Calculated properties

compound; case; method; remark; result
(101) surface of α-cristobalite SiO₂ with a single-silanol density of 4.9 nm⁻²; etch step (*O)Si(CH3)3 + HF(g) → *OH + SiF(CH3)3(g) (HF breaking the last Si-O back bond), 1.63 nm² cell; HSE06-D3(BJ)//r2SCAN+rVV10 with a ωB97M-V cluster correction; not checked against measurements; "adsorption energy ΔE_ads of the unreacted species (more negative = more strongly bound) -0.63 eV; energy of the separated products relative to the separated reactants -0.04 eV; relative energy of the adsorbed product state (separated reactants = 0) -0.65 eV; desorption energy of the gas-phase product 0.61 eV"
Si(100)-(2×1) slab fully H-capped at the dimers, one H per dimer atom; "etch step (*Si)Si(OH)3 + HF(g) → *SiH + SiF(OH)3(g) (HF breaking the last Si-Si back bond; once the site has reacted with 2 H2O), 1.18 nm² cell"; HSE06-D3(BJ)//r2SCAN+rVV10; not checked against measurements; "adsorption energy E_ads prior to reaction, with negative values for exothermic adsorption -0.44 eV; net reaction energy including product desorption, relative to the separated reactants -1.30 eV; reaction energy with products still adsorbed, relative to the separated reactants -1.77 eV; product desorption energy 0.47 eV"